DFT results

Q: What does WC give for the (110) surface of HfMoN2O2 (C2/m) (11.2 Å film)?
A: The CBM depth below vacuum is 4.50 eV.

Task: estimate the GGA-PBEsol result for the (001) surface of rock-salt NaF (Fm-3m) (11.7 Å film).
Answer: surface energy 0.32 J m⁻²

Task: estimate the PET-OMat-S (machine-learned potential) result for ilmenite-type lithium metaniobate(0001) surface (film 14.2 angstroms in thickness).
Answer: surface energy 0.23 J m⁻²

Task: estimate the mBJ result for MgZn3O4 (No. 6).
Answer: mh* (harmonic average over directions) 1.187 mₑ

Task: estimate the HSEsol result for a sheet of Ga4TeSe3 (No. 10) (thickness 1 layer) (remark: doubtful).
Answer: CBM depth below vacuum 3.57 eV

Task: estimate the GGA-PBEsol result for Zn on the Co site (Zn(Co)) in Co3PtSi4 (No. 146) (1-in-12 replacement) (remark: doubtful: the average over energy may be far from the value at the Fermi level itself, and can even change the other way).
Answer: density of states N(E) averaged over approximately EF ± 0.4 eV 0.383 states/eV per atom

Q: What does r²SCAN give for Pb3Sn2SeTe4 (No. 107) (remark: doubtful: it includes the strain energy of another functional's geometry)?
A: The heat of formation is -0.42 eV atom⁻¹.

Task: estimate the GGA-PBE result for neutral H at an interstitial site (H(i)) in rocksalt tin monophosphide (No. 225) (cell size N_atoms = 32).
Answer: density of states N(E) averaged over approximately EF ± 0.4 eV 0.341 states/eV per atom

Task: estimate the PBE+D3(BJ) result for a neutral Cu-site vacancy (V(Cu)) (site 2 of 2) in LiCu3 (No. 69) (32-atom supercell at -0.5% equibiaxial strain parallel to (110), Cu-rich growth conditions) (remark: doubtful: it includes the strain energy of another functional's geometry).
Answer: defect formation energy 1.38 eV

Q: What does EAM (force field) give for TaMo2(100) surface (No. 69) (film 7.9 angstroms in thickness)?
A: The surface energy is 2.47 J m⁻².

Task: estimate the PBE+D3(BJ) result for 1T-tantalum disulphide.
Answer: a-axis lattice constant 3.327 Å, lattice parameter c 5.783 Å, mass per unit volume 7.342 g/cm³, average distance from each atom to its closest neighbor 2.466 Å and average layer spacing d_avg 5.783 Å
As measured, TaS2 (P-3m1) has a = 3.36, c = 5.9 Å (octahedral coordination) and a density of 7.1 g/cm³ (1s, pycnometry).

Q: What does DFT-LDA give for a neutral Si-on-C antisite in Si3CGe2 (P3m1) (24-atom cell)?
A: The density of states N(E) averaged over approximately EF ± 0.4 eV is 0.125 states/eV per atom.